Relaxed structures from a DFT study of MoCl5 adsorbed on Ge(100)-(2×1), with one H on each dimer atom

They can include metastable forms and reference structures, such as a clean host or a free molecule. Learned potentials proposed many of the starting structures, and made any amorphous part.

A slab (Cl5Ge56H24Mo, net moment 1 μB), relaxed in r2SCAN+rVV10 with the first 32 atoms held:
86
Lattice="11.3135 0 0 0 11.3135 0 0 0 32" pbc="T T F"
H 3.677 0.849 5.007
H 9.331 0.846 5
H 4.808 1.98 5.007
H 10.467 1.982 5
H 0.846 3.674 5
H 6.505 3.677 5.007
H 1.982 4.811 5
H 7.637 4.808 5.007
H 3.674 6.503 5
H 9.334 6.505 5.007
H 4.811 7.639 5
H 10.465 7.637 5.007
H 0.849 9.334 5.007
H 6.503 9.331 5
H 1.98 10.465 5.007
H 7.639 10.467 5
Ge 2.828 0 5.937
Ge 8.485 0 5.937
Ge 0 2.828 5.937
Ge 5.657 2.828 5.937
Ge 2.828 5.657 5.937
Ge 8.485 5.657 5.937
Ge 0 8.485 5.937
Ge 5.657 8.485 5.937
Ge 1.414 1.414 7.352
Ge 7.071 1.414 7.352
Ge 4.243 4.243 7.352
Ge 9.899 4.243 7.352
Ge 1.414 7.071 7.352
Ge 7.071 7.071 7.352
Ge 4.243 9.899 7.352
Ge 9.899 9.899 7.352
Ge 11.292 0.021 8.765
Ge 8.508 2.808 8.764
Ge 2.806 2.853 8.762
Ge 0.019 5.637 8.76
Ge 5.636 5.68 8.768
Ge 2.852 8.464 8.766
Ge 8.461 8.505 8.764
Ge 5.679 11.286 8.758
Ge 4.238 1.404 10.076
Ge 7.076 4.247 10.094
Ge 9.899 7.072 10.089
Ge 1.418 9.901 10.092
Ge 1.418 4.255 10.25
Ge 9.9 1.416 10.257
Ge 4.246 7.075 10.265
Ge 7.059 9.888 10.255
Ge 5.657 2.812 11.435
Ge 8.482 5.67 11.469
Ge 0.007 8.479 11.455
Ge 2.835 11.31 11.46
Ge 0.012 2.839 11.715
Ge 2.819 5.674 11.733
Ge 8.477 11.301 11.71
Ge 5.643 8.492 11.756
Ge 1.503 1.346 12.998
Ge 6.982 1.473 12.994
Ge 4.296 4.133 12.978
Ge 9.843 4.339 13.003
Ge 1.337 7.173 13.042
Ge 9.976 9.815 12.988
Ge 4.149 9.989 13.049
Ge 7.169 7.026 13.051
Ge 6.234 5.047 14.139
Ge 8.005 3.31 14.242
Ge 0.502 10.813 14.249
Ge 5.127 0.539 14.298
Ge 3.36 2.296 14.29
Ge 10.791 6.194 14.301
Ge 9.041 7.973 14.314
Ge 2.265 9.058 14.308
H 5.522 0.183 15.734
H 2.978 2.703 15.717
H 8.323 2.978 15.705
H 5.802 5.126 15.656
H 11.17 5.795 15.733
H 8.692 8.415 15.735
H 0.098 11.21 15.677
Cl 5.559 8.323 15.768
H 2.571 8.747 15.771
Cl 3.287 5.941 15.888
Mo 5.233 6.353 17.079
Cl 7.506 6.223 17.318
Cl 4.987 4.326 18.183
Cl 4.437 7.548 18.808

A slab (Cl5Ge56H24Mo, net moment 1 μB), relaxed in r2SCAN+rVV10 with the first 32 atoms held:
86
Lattice="11.3135 0 0 0 11.3135 0 0 0 32" pbc="T T F"
H 3.677 0.849 5.007
H 9.331 0.846 5
H 4.808 1.98 5.007
H 10.467 1.982 5
H 0.846 3.674 5
H 6.505 3.677 5.007
H 1.982 4.811 5
H 7.637 4.808 5.007
H 3.674 6.503 5
H 9.334 6.505 5.007
H 4.811 7.639 5
H 10.465 7.637 5.007
H 0.849 9.334 5.007
H 6.503 9.331 5
H 1.98 10.465 5.007
H 7.639 10.467 5
Ge 2.828 0 5.937
Ge 8.485 0 5.937
Ge 0 2.828 5.937
Ge 5.657 2.828 5.937
Ge 2.828 5.657 5.937
Ge 8.485 5.657 5.937
Ge 0 8.485 5.937
Ge 5.657 8.485 5.937
Ge 1.414 1.414 7.352
Ge 7.071 1.414 7.352
Ge 4.243 4.243 7.352
Ge 9.899 4.243 7.352
Ge 1.414 7.071 7.352
Ge 7.071 7.071 7.352
Ge 4.243 9.899 7.352
Ge 9.899 9.899 7.352
Ge 11.288 0.023 8.758
Ge 2.812 2.84 8.752
Ge 8.506 2.809 8.758
Ge 0.019 5.646 8.76
Ge 5.633 5.681 8.758
Ge 2.854 8.46 8.763
Ge 8.477 8.5 8.76
Ge 5.667 11.292 8.758
Ge 4.233 1.407 10.102
Ge 7.069 4.247 10.081
Ge 9.92 7.085 10.117
Ge 1.411 9.898 10.084
Ge 1.421 4.242 10.223
Ge 7.06 9.885 10.226
Ge 9.899 1.414 10.252
Ge 4.244 7.069 10.264
Ge 5.653 2.833 11.443
Ge 8.476 5.668 11.446
Ge 0.042 8.501 11.501
Ge 2.793 11.31 11.47
Ge 0 2.863 11.683
Ge 2.841 5.619 11.703
Ge 5.673 8.479 11.718
Ge 8.451 11.308 11.674
Ge 1.502 1.409 12.994
Ge 6.987 1.493 12.978
Ge 4.337 4.151 13.024
Ge 9.821 4.338 12.98
Ge 7.149 6.972 13.034
Ge 1.36 7.086 13.028
Ge 9.908 9.808 12.983
Ge 4.206 10.026 12.99
Ge 7.983 3.333 14.233
Ge 5.152 0.55 14.289
Ge 3.376 2.303 14.303
Ge 6.213 5.084 14.287
Ge 10.775 6.176 14.289
Ge 9.01 7.942 14.291
Ge 0.223 11.083 14.252
Ge 2.716 8.666 14.373
H 1.343 9.941 14.454
Cl 4.973 8.096 15.613
H 11.172 0.137 15.693
H 5.585 0.153 15.701
H 2.976 2.683 15.733
H 8.379 2.933 15.663
H 5.871 5.378 15.748
H 11.1 5.747 15.721
H 8.638 8.343 15.724
Cl 2.582 5.996 16.467
Mo 2.887 8.261 16.935
Cl 2.961 10.605 16.979
Cl 0.613 8.448 17.095
Cl 4.299 8.01 18.683

A slab (Cl5Ge56H24Mo, net moment 1 μB), relaxed in r2SCAN+rVV10 with the first 32 atoms held:
86
Lattice="11.3135 0 0 0 11.3135 0 0 0 32" pbc="T T F"
H 3.677 0.849 5.007
H 9.331 0.846 5
H 4.808 1.98 5.007
H 10.467 1.982 5
H 0.846 3.674 5
H 6.505 3.677 5.007
H 1.982 4.811 5
H 7.637 4.808 5.007
H 3.674 6.503 5
H 9.334 6.505 5.007
H 4.811 7.639 5
H 10.465 7.637 5.007
H 0.849 9.334 5.007
H 6.503 9.331 5
H 1.98 10.465 5.007
H 7.639 10.467 5
Ge 2.828 0 5.937
Ge 8.485 0 5.937
Ge 0 2.828 5.937
Ge 5.657 2.828 5.937
Ge 2.828 5.657 5.937
Ge 8.485 5.657 5.937
Ge 0 8.485 5.937
Ge 5.657 8.485 5.937
Ge 1.414 1.414 7.352
Ge 7.071 1.414 7.352
Ge 4.243 4.243 7.352
Ge 9.899 4.243 7.352
Ge 1.414 7.071 7.352
Ge 7.071 7.071 7.352
Ge 4.243 9.899 7.352
Ge 9.899 9.899 7.352
Ge 11.29 0.021 8.766
Ge 2.81 2.848 8.76
Ge 8.506 2.805 8.768
Ge 0.022 5.632 8.762
Ge 5.634 5.677 8.765
Ge 2.849 8.464 8.765
Ge 8.463 8.513 8.758
Ge 5.68 11.293 8.764
Ge 4.242 1.413 10.089
Ge 7.066 4.238 10.094
Ge 9.904 7.082 10.076
Ge 1.41 9.898 10.092
Ge 1.411 4.23 10.25
Ge 9.895 1.41 10.264
Ge 4.241 7.069 10.257
Ge 7.082 9.911 10.255
Ge 8.484 5.673 11.434
Ge 2.82 0.007 11.455
Ge 5.659 2.815 11.469
Ge 11.306 8.489 11.46
Ge 0.009 2.811 11.732
Ge 2.816 5.646 11.716
Ge 5.664 8.498 11.71
Ge 8.498 11.306 11.755
Ge 1.491 1.312 13.042
Ge 4.298 4.146 13.003
Ge 9.847 4.352 12.976
Ge 7.159 7.012 12.994
Ge 1.325 7.14 12.999
Ge 9.991 9.809 13.048
Ge 4.165 9.984 12.988
Ge 6.972 1.459 13.05
Ge 7.909 3.438 14.136
Ge 6.137 5.175 14.241
Ge 2.324 8.987 14.25
Ge 5.1 0.512 14.314
Ge 3.35 2.292 14.302
Ge 10.781 6.189 14.29
Ge 9.014 7.947 14.298
Ge 0.561 10.741 14.308
H 5.448 0.07 15.735
H 2.97 2.691 15.733
H 8.34 3.357 15.653
H 5.821 5.507 15.705
H 11.162 5.78 15.717
H 8.619 8.301 15.734
H 2.728 8.589 15.678
Cl 8.58 0.167 15.778
H 0.251 11.054 15.77
Cl 10.851 2.544 15.911
Mo 8.896 2.139 17.087
Cl 6.622 2.273 17.309
Cl 9.138 4.171 18.181
Cl 9.663 0.949 18.831

A slab (Cl5Ge56H24Mo, net moment 1 μB), relaxed in r2SCAN+rVV10 with the first 32 atoms held:
86
Lattice="11.3135 0 0 0 11.3135 0 0 0 32" pbc="T T F"
H 3.677 0.849 5.007
H 9.331 0.846 5
H 4.808 1.98 5.007
H 10.467 1.982 5
H 0.846 3.674 5
H 6.505 3.677 5.007
H 1.982 4.811 5
H 7.637 4.808 5.007
H 3.674 6.503 5
H 9.334 6.505 5.007
H 4.811 7.639 5
H 10.465 7.637 5.007
H 0.849 9.334 5.007
H 6.503 9.331 5
H 1.98 10.465 5.007
H 7.639 10.467 5
Ge 2.828 0 5.937
Ge 8.485 0 5.937
Ge 0 2.828 5.937
Ge 5.657 2.828 5.937
Ge 2.828 5.657 5.937
Ge 8.485 5.657 5.937
Ge 0 8.485 5.937
Ge 5.657 8.485 5.937
Ge 1.414 1.414 7.352
Ge 7.071 1.414 7.352
Ge 4.243 4.243 7.352
Ge 9.899 4.243 7.352
Ge 1.414 7.071 7.352
Ge 7.071 7.071 7.352
Ge 4.243 9.899 7.352
Ge 9.899 9.899 7.352
Ge 11.293 0.024 8.763
Ge 8.509 2.808 8.762
Ge 2.807 2.851 8.768
Ge 0.023 5.635 8.768
Ge 5.633 5.677 8.764
Ge 2.849 8.461 8.764
Ge 8.463 8.506 8.765
Ge 5.678 11.292 8.765
Ge 4.244 1.416 10.094
Ge 7.07 4.241 10.086
Ge 9.901 7.073 10.094
Ge 1.413 9.899 10.085
Ge 9.911 1.426 10.255
Ge 1.421 4.249 10.266
Ge 4.227 7.055 10.257
Ge 7.068 9.897 10.257
Ge 5.655 2.837 11.458
Ge 8.484 5.652 11.455
Ge 0.009 8.483 11.458
Ge 2.824 11.312 11.454
Ge 8.494 0.009 11.713
Ge 0.01 2.838 11.746
Ge 5.642 8.47 11.717
Ge 2.824 5.652 11.768
Ge 1.509 1.334 13.024
Ge 7.003 1.499 12.993
Ge 9.82 4.337 13.025
Ge 7.135 6.979 12.998
Ge 9.984 9.831 12.993
Ge 4.151 9.963 12.998
Ge 4.331 4.149 13.05
Ge 1.321 7.159 13.05
Ge 5.156 0.495 14.246
Ge 8.981 7.984 14.246
Ge 3.402 2.25 14.287
Ge 7.962 3.354 14.283
Ge 6.199 5.119 14.304
Ge 10.736 6.23 14.288
Ge 2.291 9.027 14.304
Ge 0.526 10.79 14.283
Cl 2.69 5.517 15.617
H 5.55 0.105 15.678
H 3.078 2.53 15.749
H 8.351 2.953 15.713
H 5.851 5.51 15.743
H 8.591 8.378 15.678
H 2.681 8.679 15.743
H 0.125 11.18 15.713
H 11.017 5.907 15.75
Cl 0.515 3.341 16.738
Mo 1.943 4.758 17.788
Cl 4.048 4.087 18.194
Cl 1.274 6.861 18.209
Cl 1.216 4.019 19.843
